At the r²SCAN+rVV10 level, Ti6S7 in #44 shows a formation energy from the elements of -1.58 eV/atom. At the r²SCAN+rVV10 level, BaLa5AlSnO2 in P4/mmm shows a formation energy from the elements of -1.56 eV/atom. According to r²SCAN, Ir2PbO6 in #162 has a formation energy from the elements of -0.92 eV/atom. According to r²SCAN+rVV10, CaBa2H6 in #187 has a density ρ of 3.82 g/cm3 and a cohesive energy per atom of 2.91 eV/atom. At the HSE06 level, PdCu8Ba7Si16O48 in #1 shows a volume per atom of 13.9 Å³/atom. At the PBEsol level, Sc4ZrN5 in I4/mmm shows a net spin moment of 0.00 μB/atom. At the r²SCAN level, the (212) surface of Co5Ir2Pd8 in P-1 (slab: large) shows a r2SCAN-calculated adsorption energy E_ads for H2O of -0.54 eV, a r2SCAN-calculated adsorption energy E_ads for NH3 of -1.14 eV and a r2SCAN adsorption energy difference (H2O minus NH3) of 0.61 eV. According to r²SCAN, Al6Mg4O12S in #217 has a volume per atom of 13.6 Å³/atom. At the HSE06 level, LiGeNbO5 in #62 shows a calculated lowest direct bandgap of 5.43 eV. At the r²SCAN level, Mo6AcSe8 in #148 shows a volume per atom of 21.8 Å³/atom. At the r²SCAN+rVV10 level, Pt8CuAg15 in Cm shows a volume per atom of 16.0 Å³/atom. At the the study of doping limits (r²SCAN+rVV10, against HSE06's band edges) level, GeSb4Se7 in #164 shows an n-type dopability limit below the conduction-band minimum (CBM) of 0.42 eV and a p-type doping limit above the VBM of 0.07 eV. At the r²SCAN level, YNiB4 in Pbam shows a net spin moment of 0.00 μB/atom. According to r²SCAN, Pt12MgTm3 in #123 (remark: 4f levels left out) has a calculated E_g of 0.00 eV. According to r²SCAN+rVV10, SnAs7 in #166 has a bulk modulus K of 46 GPa. At the r²SCAN level, the (2 0 1) surface plane of RuNi4Y in #65 shows a surface energy γ of 2.04 J/m2.